Compound, Symmetry, System, Theory, Remark, Result
CuSn4, P4/nbm, -, MS0, -, N(E) within ~0.2 eV of E_F 0.422 states/eV per atom
Cu6Pd6La, No. 12, -, N12, -, N(E) within ~0.4 eV of E_F 0.314 states/eV per atom
SnGeSi6, P3m1, "neutral Ge-on-Sn antisite, 32-atom cell", HISS, -, calculated largest gap near E_F 0.846 eV; calculated E_gap (HOMO-LUMO) 0.846 eV
ordered Sc3In0.25Al0.75, No. 123, "point defect Ge(Al) (site 2 of 2), on 1 of 6 sublattice sites", GAM, doubtful: it includes the strain energy of another functional's geometry, substitutional energy -0.33 eV
CoCeGeH, -, "film with its surfaces parallel to the (100) planes, thickness ≈ 10 Å, Y substituted for the outermost Ce", DFT-HSE06, -, calculated E_gap 0.00 eV
RuPdSrGe2, No. 119, "neutral point defect v(Ru), cell size N_atoms = 25", DFT-r2SCAN, -, average outward displacement of the defect's nearest neighbors -0.082 Å; largest host-atom relaxation distance 0.129 Å
HfSTe, No. 164, "point defect I(Te), on 1 of 8 sublattice sites", rVV10, -, substitutional energy -0.47 eV
Mo3W4C7, No. 187, "point defect Hf(W) (site 2 of 2), 8.33% Hf-doped", DFT-r2SCAN, -, length of lattice vector a 2.923 Å; c lattice constant 19.83 Å; average bond length at the dopant site (6 nearest neighbors) 2.277 Å; relative variation of the volume per atom 0.947 %
Cu16RuCo, No. 12, -, DFT-HSE06, "doubtful: the cells may be in different spin or electronic states, so their differences needn't come from the stated change", energy relative to the composition-weighted average of CoCu8 and RuCu8 in their I4/mmm forms -15.19 meV/atom
Ni8Zr5Ti3, I4/mmm, -, DFT-r2SCAN, -, mean atomic volume 15.2 Å³/atom
Zn5NiTi2, No. 139, -, PBEsol+SOC, -, N(E) within ~0.2 eV of E_F 0.672 states/eV per atom
KIO3, R3, "neutral K vacancy (12-fold site), 40-atom cell, from the pure elements", DFT-PBEsol, -, defect formation energy 4.57 eV